Simulation summary

[r2SCAN meta-GGA] Ba2CO2F4 in C2/m: net spin moment = 0.0 μB per atom